Relaxed structures from a DFT study of Si on Mo's site in a stack of monoclinic HfO2(010) between Mo(110) electrodes

They can include metastable forms and reference structures, such as a clean host or a free molecule. Learned potentials proposed many of the starting structures, and made any amorphous part.

A periodic cell (Hf56Mo74O112Si), relaxed in r2SCAN:
243
Lattice="10.59 0 0 -1.6816 10.0883 0 0.6864 0.2743 29.7696" pbc="T T T"
Mo 1.251 3.584 0.025
Mo 6.82 7.608 0.019
Mo 9.153 2.89 0.062
Mo 1.417 6.302 0.118
Mo 1.706 8.889 0.066
Mo 9.01 0.196 0.16
Mo 6.697 5 0.163
Mo 4.975 0.572 2.142
Mo 5.176 3.254 2.149
Mo 7.624 1.224 2.168
Mo -0.185 1.909 2.232
Mo 2.476 2.585 2.196
Mo 7.929 3.944 2.189
Mo -0.015 4.585 2.206
Mo 2.748 5.284 2.154
Mo 5.414 5.926 2.185
Mo 8.168 6.663 2.21
Mo 0.271 7.245 2.197
Mo 3.035 7.971 2.156
Mo 5.715 8.634 2.165
Mo 8.458 9.328 2.199
Mo 0.562 9.98 2.179
Mo 8.876 0.225 4.38
Mo 1.015 0.902 4.395
Mo 3.72 1.585 4.377
Mo 6.43 2.253 4.377
Mo 9.129 2.917 4.41
Mo 1.261 3.585 4.399
Mo 3.967 4.264 4.377
Mo 6.676 4.937 4.412
Mo 9.395 5.593 4.439
Mo 1.505 6.261 4.386
Mo 4.241 6.962 4.398
Mo 6.948 7.611 4.375
Mo -0.932 8.289 4.414
Mo 1.783 8.966 4.368
Mo 4.479 9.641 4.391
Mo 2.973 7.938 6.539
Mo 8.457 9.257 6.541
Mo 4.955 0.538 6.585
Mo 7.656 1.244 6.56
Mo 10.359 1.876 6.628
Mo 2.532 2.593 6.586
Mo 5.203 3.263 6.61
Mo 0.027 4.588 6.62
Mo 2.724 5.273 6.59
Mo 5.476 5.965 6.613
Mo 0.318 7.304 6.614
Mo 0.565 9.999 6.601
Mo 7.922 3.924 6.66
Mo 8.131 6.582 6.704
Mo 5.732 8.663 6.672
Si 8.929 0.11 8.532
Mo 1.093 0.904 8.696
Mo 6.377 2.225 8.683
Mo 9.511 5.563 8.743
Mo 4.038 7.023 8.65
Mo 1.832 8.987 8.731
Mo 3.799 1.641 8.847
Mo 9.178 2.786 8.796
Mo 1.355 3.516 8.76
Mo 3.937 4.339 8.797
Mo -1.01 8.364 8.817
Mo 4.518 9.677 8.753
Mo 6.414 5.023 8.922
Mo 1.385 6.181 8.929
Mo 7.051 7.637 8.964
O 3.478 8.523 10.28
O 6.793 3.498 10.368
O 9.392 4.215 10.357
O 0.459 9.181 10.359
O 8.904 1.649 10.74
O 6.722 6.236 10.672
O 3.563 1.461 10.853
O 1.435 6.474 10.967
Hf 0.002 2.66 11.337
Hf 5.047 7.415 11.254
Hf 5.222 2.558 11.403
Hf -0.345 7.442 11.387
Hf 2.647 4.949 11.614
Hf 7.913 4.749 11.739
Hf 2.099 9.746 11.732
Hf 7.415 9.975 11.697
O 0.278 0.82 12.208
O 5.556 0.753 12.267
O 4.421 5.86 12.312
O 9.644 5.86 12.431
O 1.342 3.566 12.647
O 6.016 8.567 12.631
O 3.971 3.474 12.82
O 0.719 8.487 12.842
O 8.647 8.504 12.779
O 9.281 3.442 12.902
O 6.605 3.476 12.858
O 3.341 8.453 12.954
O 2.882 0.795 13.294
O 8.169 0.822 13.276
O 7.136 5.901 13.269
O 1.953 5.844 13.4
Hf 0.14 4.879 13.913
Hf 5.388 4.879 13.908
Hf -0.58 9.873 13.856
Hf 4.695 9.853 13.876
Hf 2.749 2.57 14.296
Hf 8.033 2.583 14.342
Hf 7.29 7.646 14.288
Hf 2.002 7.625 14.361
O 6.268 1.533 14.929
O 0.957 1.574 14.857
O 5.414 6.662 14.904
O 0.137 6.624 14.957
O 8.686 9.032 15.327
O 1.517 3.962 15.439
O 4.161 3.98 15.358
O 9.466 3.992 15.382
O 3.399 9.044 15.42
O 6.053 9.017 15.402
O 6.797 3.993 15.463
O 0.727 9.035 15.458
O 8.095 6.609 15.836
O 3.622 1.578 15.862
O 8.932 1.567 15.867
O 2.809 6.611 15.928
Hf 0.12 2.593 16.467
Hf 5.409 2.589 16.478
Hf -0.708 7.649 16.485
Hf 4.594 7.632 16.499
Hf 2.83 4.832 16.922
Hf 8.124 4.849 16.912
Hf 2.012 9.893 16.918
Hf 7.307 9.891 16.899
O 10.769 0.828 17.51
O 4.624 5.861 17.537
O 9.894 5.888 17.548
O 5.453 0.851 17.556
O 1.414 3.453 17.95
O 5.878 8.506 17.944
O 6.711 3.45 17.959
O 4.065 3.454 18.046
O 9.362 3.452 18.022
O 0.588 8.498 17.961
O 8.518 8.502 18.02
O 3.234 8.506 18.064
O 8.106 0.827 18.439
O 7.251 5.884 18.442
O 2.817 0.834 18.457
O 1.974 5.872 18.464
Hf 5.491 4.845 19.077
Hf 0.194 4.853 19.067
Hf -0.638 9.894 19.063
Hf 4.65 9.891 19.078
Hf 2.779 2.589 19.516
Hf 8.081 2.588 19.495
Hf 1.938 7.632 19.517
Hf 7.229 7.633 19.501
O 1.012 1.56 20.116
O 6.314 1.552 20.149
O 0.166 6.607 20.131
O 5.454 6.604 20.138
O 9.498 3.985 20.523
O 8.655 9.018 20.518
O 1.563 3.987 20.633
O 4.21 3.983 20.566
O 6.857 3.981 20.625
O 0.71 9.027 20.634
O 3.363 9.025 20.565
O 6.004 9.014 20.638
O 8.971 1.552 21.011
O 8.103 6.596 21.032
O 3.655 1.569 21.061
O 2.809 6.6 21.068
Hf 0.148 2.605 21.654
Hf 5.446 2.595 21.668
Hf -0.723 7.64 21.657
Hf 4.579 7.62 21.687
Hf 2.869 4.849 22.122
Hf 8.146 4.841 22.094
Hf 2.003 9.885 22.099
Hf 7.293 9.889 22.074
O 5.459 0.843 22.735
O 10.767 0.822 22.68
O 4.65 5.863 22.744
O 9.927 5.864 22.691
O 6.756 3.444 23.134
O 9.39 3.428 23.139
O 1.474 3.475 23.136
O 0.55 8.515 23.145
O 3.196 8.498 23.24
O 5.834 8.49 23.176
O 8.485 8.481 23.174
O 4.117 3.461 23.265
O 8.103 0.792 23.613
O 2.886 0.788 23.691
O 2.026 5.891 23.695
O 7.294 5.876 23.677
Hf 0.215 4.878 24.23
Hf -0.704 9.903 24.243
Hf 5.54 4.829 24.297
Hf 4.595 9.901 24.264
Hf 2.855 2.567 24.687
Hf 8.174 2.557 24.655
Hf 1.854 7.664 24.712
Hf 7.188 7.66 24.688
O 1.082 1.604 25.168
O 0.093 6.647 25.246
O 6.42 1.504 25.364
O 5.411 6.593 25.358
O 9.532 4.002 25.573
O 8.526 9.069 25.647
O 6.942 3.89 25.788
O 4.319 4.034 25.839
O 3.234 9.064 25.775
O 1.627 3.933 25.904
O 0.566 8.985 25.875
O 5.879 8.989 25.892
O 9.252 1.493 26.09
O 3.889 1.675 26.245
O 2.693 6.657 26.338
O 7.999 6.686 26.309
Hf 4.452 7.667 26.806
Hf 0.352 2.558 26.894
Hf 9.74 7.688 26.87
Hf 5.703 2.56 26.993
Hf 8.301 4.83 27.16
Hf 2.974 4.856 27.199
Hf 1.577 10.143 27.231
Hf 7.013 10.055 27.216
O 1.515 1.021 27.604
O 10.054 5.827 27.628
O 7.222 1.318 27.915
O 9.355 3.262 27.928
O 4.545 5.994 28.059
O 6.66 4.098 28.297
O 8.536 9.051 28.306
O 4.974 0.331 28.385
Mo 1.732 1.281 29.635
Mo 10.079 6.006 29.617
Mo 5.056 9.977 29.556
Mo 4.596 4.475 29.667
Mo 5.006 7.282 29.714
Mo -0.266 8.565 29.708
Mo 4.353 1.874 29.762
Mo 7.193 2.481 29.758

A periodic cell (Hf56Mo74O112Si), relaxed in r2SCAN:
243
Lattice="10.59 0 0 -1.6816 10.0883 0 0.6864 0.2743 29.7696" pbc="T T T"
Mo 3.662 1.623 0.003
Mo 1.248 3.607 0.034
Mo 6.818 7.634 0.031
Mo 9.151 2.91 0.07
Mo 1.412 6.332 0.129
Mo 1.709 8.915 0.075
Mo 9.012 0.219 0.174
Mo 6.695 5.02 0.167
Mo 4.973 0.6 2.151
Mo 7.622 1.25 2.183
Mo -0.192 1.936 2.243
Mo 2.469 2.608 2.211
Mo 5.171 3.28 2.156
Mo 7.924 3.974 2.194
Mo -0.021 4.612 2.215
Mo 2.744 5.314 2.159
Mo 5.413 5.955 2.195
Mo 8.165 6.697 2.223
Mo 0.264 7.274 2.205
Mo 3.031 8 2.165
Mo 5.711 8.663 2.177
Mo 8.456 9.357 2.216
Mo 0.552 10.006 2.195
Mo 8.875 0.256 4.409
Mo 1.005 0.931 4.418
Mo 3.715 1.614 4.386
Mo 6.427 2.282 4.386
Mo 9.126 2.946 4.42
Mo 1.258 3.618 4.406
Mo 3.964 4.295 4.388
Mo 6.669 4.971 4.414
Mo 9.389 5.634 4.445
Mo 1.503 6.3 4.389
Mo 4.24 6.992 4.408
Mo 6.949 7.653 4.398
Mo 1.774 8.996 4.379
Mo 4.474 9.671 4.405
Mo -0.955 8.329 4.457
Mo 2.964 7.963 6.546
Mo 4.954 0.564 6.592
Mo 7.658 1.265 6.596
Mo 10.364 1.925 6.636
Mo 2.533 2.623 6.587
Mo 5.204 3.295 6.613
Mo 7.916 3.97 6.645
Mo 0.034 4.642 6.607
Mo 2.723 5.304 6.594
Mo 5.476 5.996 6.63
Mo 0.306 7.331 6.628
Mo 8.426 9.334 6.65
Mo 0.554 10.035 6.625
Mo 8.117 6.632 6.72
Mo 5.723 8.688 6.684
Si 8.764 0.184 8.718
Mo 6.396 2.245 8.681
Mo 9.187 2.935 8.678
Mo 4.039 7.054 8.653
Mo 1.823 8.985 8.731
Mo 1.214 0.925 8.767
Mo 3.801 1.666 8.839
Mo 1.373 3.543 8.761
Mo 3.958 4.357 8.812
Mo 9.486 5.58 8.75
Mo -1.021 8.361 8.83
Mo 4.492 9.699 8.774
Mo 6.437 5.032 8.936
Mo 1.406 6.212 8.927
Mo 7.055 7.695 9.033
O 9.173 1.287 10.276
O 3.446 8.543 10.289
O 0.39 9.26 10.342
O 6.828 3.465 10.384
O 9.401 4.163 10.4
O 6.692 6.245 10.698
O 3.561 1.465 10.845
O 1.457 6.473 10.97
Hf 0.017 2.644 11.262
Hf 4.999 7.417 11.274
Hf 5.221 2.557 11.397
Hf -0.317 7.417 11.365
Hf 2.649 4.914 11.594
Hf 7.901 4.762 11.724
Hf 2.098 9.749 11.714
Hf 7.446 9.843 11.723
O 5.517 0.75 12.289
O 0.214 0.825 12.256
O 4.416 5.842 12.326
O 9.644 5.853 12.417
O 1.319 3.537 12.597
O 6.023 8.521 12.666
O 3.957 3.46 12.819
O 0.727 8.478 12.821
O 8.649 8.474 12.78
O 9.262 3.395 12.853
O 6.589 3.474 12.854
O 3.356 8.423 12.935
O 8.125 0.836 13.153
O 2.864 0.786 13.28
O 7.149 5.873 13.296
O 1.946 5.809 13.391
Hf 0.134 4.854 13.884
Hf 5.383 4.864 13.907
Hf 4.693 9.834 13.862
Hf -0.576 9.866 13.852
Hf 2.753 2.553 14.297
Hf 8.031 2.567 14.312
Hf 2.001 7.597 14.344
Hf 7.286 7.611 14.312
O 0.976 1.549 14.875
O 6.285 1.507 14.926
O 0.133 6.601 14.939
O 5.422 6.642 14.92
O 8.691 9.01 15.323
O 1.517 3.944 15.423
O 4.166 3.963 15.36
O 9.463 3.972 15.355
O 0.734 9.01 15.447
O 3.397 9.025 15.404
O 6.054 9.012 15.396
O 6.804 3.966 15.46
O 8.946 1.537 15.821
O 3.637 1.557 15.845
O 2.808 6.593 15.917
O 8.099 6.591 15.853
Hf 0.119 2.581 16.455
Hf 5.418 2.57 16.472
Hf -0.7 7.628 16.478
Hf 4.59 7.623 16.499
Hf 2.831 4.817 16.916
Hf 8.126 4.825 16.909
Hf 2.014 9.875 16.909
Hf 7.31 9.88 16.893
O 10.762 0.821 17.509
O 4.619 5.852 17.537
O 9.903 5.866 17.538
O 5.453 0.834 17.552
O 1.416 3.442 17.939
O 5.88 8.494 17.939
O 4.068 3.439 18.04
O 6.711 3.436 17.957
O 9.362 3.433 18.01
O 0.59 8.486 17.953
O 8.523 8.49 18.014
O 3.234 8.493 18.057
O 2.816 0.824 18.443
O 8.104 0.82 18.424
O 7.256 5.868 18.438
O 1.978 5.861 18.46
Hf 0.2 4.84 19.062
Hf 5.492 4.834 19.074
Hf -0.637 9.884 19.057
Hf 4.654 9.88 19.075
Hf 2.783 2.576 19.511
Hf 8.083 2.577 19.493
Hf 1.94 7.619 19.515
Hf 7.233 7.62 19.497
O 1.017 1.549 20.113
O 6.319 1.54 20.147
O 0.169 6.596 20.126
O 5.458 6.594 20.135
O 9.501 3.974 20.516
O 8.658 9.009 20.513
O 1.568 3.976 20.628
O 4.214 3.973 20.563
O 6.861 3.97 20.623
O 0.714 9.017 20.629
O 3.367 9.015 20.56
O 6.009 9.004 20.633
O 8.975 1.542 21.005
O 8.107 6.587 21.028
O 3.661 1.558 21.053
O 2.813 6.591 21.065
Hf 0.151 2.598 21.652
Hf 5.45 2.588 21.667
Hf -0.719 7.634 21.655
Hf 4.584 7.613 21.686
Hf 2.873 4.841 22.122
Hf 8.149 4.834 22.093
Hf 2.006 9.877 22.098
Hf 7.296 9.881 22.073
O 5.461 0.838 22.735
O 10.769 0.816 22.678
O 4.654 5.856 22.742
O 9.931 5.858 22.688
O 6.759 3.439 23.134
O 9.394 3.421 23.137
O 1.476 3.472 23.134
O 0.554 8.511 23.143
O 3.2 8.492 23.238
O 5.838 8.486 23.174
O 8.49 8.475 23.17
O 4.12 3.455 23.264
O 8.107 0.788 23.612
O 2.888 0.786 23.686
O 2.029 5.888 23.693
O 7.298 5.871 23.676
Hf 0.22 4.877 24.23
Hf -0.7 9.9 24.242
Hf 5.545 4.824 24.3
Hf 4.599 9.898 24.266
Hf 2.859 2.562 24.69
Hf 8.179 2.552 24.658
Hf 1.858 7.661 24.714
Hf 7.193 7.656 24.689
O 1.085 1.601 25.169
O 0.096 6.646 25.247
O 6.427 1.498 25.37
O 5.416 6.59 25.356
O 9.538 4 25.573
O 8.531 9.067 25.643
O 6.948 3.887 25.788
O 4.325 4.033 25.844
O 3.24 9.061 25.775
O 1.633 3.933 25.904
O 0.571 8.987 25.877
O 5.885 8.986 25.893
O 9.255 1.492 26.095
O 3.891 1.673 26.245
O 2.698 6.654 26.337
O 8.002 6.686 26.311
Hf 4.456 7.664 26.806
Hf 0.357 2.561 26.896
Hf 9.741 7.694 26.873
Hf 5.705 2.56 27
Hf 8.309 4.831 27.16
Hf 2.979 4.855 27.205
Hf 1.575 10.145 27.242
Hf 7.006 10.059 27.224
O 1.519 1.03 27.611
O 10.056 5.836 27.635
O 7.229 1.331 27.926
O 9.364 3.267 27.932
O 4.548 6 28.065
O 6.672 4.108 28.296
O 8.532 9.07 28.309
O 4.973 0.365 28.389
Mo 1.729 1.298 29.645
Mo 10.068 6.026 29.624
Mo 5.053 9.999 29.568
Mo 4.582 4.5 29.683
Mo 5.005 7.31 29.714
Mo -0.267 8.585 29.711
Mo 7.192 2.509 29.765

A periodic cell (Hf56Mo74O112Si), relaxed in r2SCAN:
243
Lattice="10.59 0 0 -1.6816 10.0883 0 0.6864 0.2743 29.7696" pbc="T T T"
Mo 1.254 3.613 0.031
Mo 6.825 7.631 0.017
Mo 9.164 2.91 0.062
Mo 1.428 6.332 0.117
Mo 1.722 8.917 0.062
Mo 9.022 0.218 0.162
Mo 6.704 5.03 0.156
Mo 4.979 0.602 2.142
Mo 5.182 3.282 2.144
Mo 7.632 1.246 2.165
Mo -0.173 1.939 2.231
Mo 2.484 2.613 2.204
Mo 7.939 3.972 2.183
Mo -0.006 4.618 2.202
Mo 2.754 5.314 2.157
Mo 5.424 5.957 2.185
Mo 8.177 6.696 2.211
Mo 0.278 7.278 2.193
Mo 3.039 8.001 2.153
Mo 5.723 8.663 2.163
Mo 8.468 9.355 2.204
Mo 0.565 10.008 2.185
Mo 8.894 0.258 4.387
Mo 1.023 0.924 4.402
Mo 3.727 1.611 4.375
Mo 6.442 2.292 4.364
Mo 9.134 2.955 4.396
Mo 1.266 3.618 4.405
Mo 3.982 4.3 4.383
Mo 6.686 4.978 4.399
Mo 9.402 5.635 4.431
Mo 1.513 6.297 4.388
Mo 4.261 7.002 4.396
Mo 6.955 7.648 4.381
Mo -0.931 8.323 4.43
Mo 1.792 8.996 4.372
Mo 4.485 9.666 4.387
Mo 7.662 1.257 6.538
Mo 2.979 7.983 6.544
Mo 4.98 0.582 6.577
Mo 10.372 1.921 6.631
Mo 2.538 2.628 6.602
Mo 5.235 3.307 6.588
Mo 7.935 3.965 6.621
Mo 0.043 4.639 6.623
Mo 2.76 5.318 6.564
Mo 5.499 6.002 6.623
Mo 0.321 7.331 6.636
Mo 8.43 9.299 6.59
Mo 0.56 10.024 6.614
Mo 8.146 6.634 6.703
Mo 5.746 8.693 6.688
Si 8.887 0.217 8.702
Mo 0.966 0.919 8.663
Mo 6.455 2.241 8.692
Mo 9.085 2.868 8.666
Mo 1.486 3.704 8.742
Mo 4.055 7.045 8.658
Mo 1.867 9.019 8.724
Mo 3.868 1.627 8.773
Mo 3.963 4.369 8.809
Mo 9.479 5.559 8.779
Mo -1.007 8.409 8.816
Mo 4.535 9.71 8.765
Mo 6.545 5.042 8.898
Mo 1.418 6.209 8.938
Mo 7.051 7.667 9.002
O 1.363 2.255 10.164
O 3.463 8.601 10.289
O 6.828 3.476 10.393
O 9.464 4.048 10.391
O 0.53 9.11 10.387
O 6.691 6.245 10.7
O 3.675 1.374 10.758
O 1.474 6.492 10.99
Hf 4.999 7.4 11.213
Hf 5.217 2.556 11.382
Hf -0.323 7.402 11.36
Hf -0.048 2.625 11.46
Hf 2.701 4.982 11.631
Hf 7.91 4.78 11.691
Hf 7.376 9.705 11.683
Hf 2.072 9.726 11.77
O 10.63 0.78 12.264
O 5.454 0.777 12.375
O 9.663 5.817 12.412
O 4.421 5.869 12.368
O 1.309 3.588 12.611
O 5.981 8.482 12.683
O 3.942 3.458 12.815
O 6.58 3.47 12.85
O 8.603 8.425 12.758
O 9.231 3.413 12.924
O 0.669 8.468 12.881
O 3.307 8.43 12.96
O 8.071 0.834 13.083
O 2.765 0.812 13.222
O 7.155 5.855 13.296
O 1.942 5.826 13.425
Hf 5.389 4.846 13.911
Hf 0.123 4.878 13.928
Hf 4.674 9.826 13.86
Hf -0.632 9.85 13.856
Hf 7.994 2.543 14.323
Hf 2.739 2.552 14.3
Hf 7.257 7.58 14.328
Hf 1.976 7.61 14.377
O 0.945 1.555 14.857
O 5.424 6.618 14.946
O 6.283 1.483 14.96
O 0.116 6.609 14.97
O 8.662 8.995 15.316
O 1.513 3.935 15.428
O 4.158 3.955 15.365
O 9.457 3.972 15.39
O 3.376 9.02 15.422
O 6.035 9.001 15.406
O 6.795 3.95 15.466
O 0.695 9.033 15.464
O 3.626 1.542 15.826
O 8.939 1.521 15.812
O 2.794 6.593 15.937
O 8.087 6.58 15.868
Hf 0.106 2.576 16.461
Hf 5.403 2.565 16.482
Hf -0.725 7.633 16.503
Hf 4.576 7.618 16.509
Hf 2.824 4.814 16.926
Hf 8.117 4.814 16.922
Hf 1.996 9.872 16.921
Hf 7.288 9.875 16.899
O 10.748 0.812 17.508
O 4.607 5.847 17.55
O 5.428 0.836 17.569
O 9.887 5.867 17.557
O 1.404 3.44 17.942
O 5.864 8.491 17.949
O 4.057 3.433 18.044
O 6.7 3.432 17.962
O 9.353 3.424 18.021
O 0.576 8.482 17.966
O 8.504 8.489 18.018
O 3.22 8.491 18.067
O 2.797 0.827 18.443
O 8.086 0.821 18.423
O 7.245 5.864 18.448
O 1.968 5.855 18.469
Hf 0.191 4.837 19.072
Hf 5.484 4.831 19.083
Hf -0.65 9.886 19.065
Hf 4.64 9.878 19.084
Hf 2.773 2.576 19.519
Hf 8.073 2.573 19.504
Hf 1.931 7.615 19.526
Hf 7.221 7.615 19.507
O 1.006 1.55 20.116
O 0.162 6.593 20.136
O 5.45 6.591 20.143
O 6.312 1.537 20.156
O 9.493 3.973 20.524
O 8.649 9.006 20.516
O 1.56 3.973 20.632
O 4.205 3.971 20.567
O 6.853 3.968 20.629
O 0.704 9.018 20.633
O 3.358 9.013 20.567
O 5.999 9.004 20.638
O 8.97 1.537 21.007
O 8.099 6.585 21.034
O 3.653 1.555 21.054
O 2.807 6.589 21.07
Hf 0.144 2.597 21.659
Hf 5.442 2.588 21.675
Hf -0.727 7.633 21.662
Hf 4.576 7.612 21.695
Hf 2.867 4.839 22.128
Hf 8.143 4.832 22.1
Hf 1.999 9.875 22.103
Hf 7.289 9.879 22.078
O 5.454 0.836 22.737
O 10.764 0.814 22.68
O 4.648 5.854 22.747
O 9.925 5.856 22.692
O 6.753 3.439 23.137
O 9.388 3.419 23.139
O 1.471 3.471 23.135
O 0.549 8.51 23.144
O 3.195 8.491 23.241
O 5.833 8.486 23.177
O 8.484 8.473 23.173
O 4.115 3.453 23.265
O 8.102 0.789 23.612
O 2.883 0.786 23.688
O 2.026 5.887 23.695
O 7.294 5.871 23.68
Hf 0.216 4.878 24.234
Hf -0.704 9.901 24.246
Hf 5.541 4.825 24.306
Hf 4.595 9.899 24.269
Hf 2.856 2.562 24.693
Hf 8.175 2.552 24.663
Hf 1.854 7.659 24.717
Hf 7.189 7.655 24.694
O 1.081 1.603 25.167
O 0.093 6.647 25.245
O 6.422 1.499 25.367
O 5.414 6.592 25.359
O 9.533 4.003 25.573
O 8.527 9.069 25.644
O 6.945 3.887 25.792
O 4.321 4.032 25.842
O 3.234 9.065 25.776
O 1.63 3.933 25.903
O 0.567 8.987 25.876
O 5.881 8.989 25.892
O 9.255 1.493 26.091
O 3.89 1.672 26.241
O 2.697 6.654 26.336
O 8.002 6.688 26.311
Hf 4.453 7.671 26.809
Hf 0.355 2.56 26.896
Hf 9.741 7.694 26.876
Hf 5.703 2.556 27.004
Hf 8.305 4.834 27.164
Hf 2.978 4.855 27.204
Hf 1.578 10.142 27.238
Hf 7.012 10.057 27.222
O 1.523 1.032 27.605
O 10.06 5.835 27.63
O 7.237 1.337 27.917
O 9.361 3.269 27.928
O 4.549 6.003 28.06
O 6.661 4.113 28.3
O 8.544 9.066 28.302
O 4.985 0.373 28.375
Mo 1.743 1.302 29.638
Mo 10.075 6.021 29.62
Mo 5.062 10.001 29.554
Mo 4.602 4.497 29.668
Mo 5.01 7.311 29.708
Mo -0.259 8.59 29.708
Mo 4.35 1.899 29.76
Mo 7.205 2.507 29.759
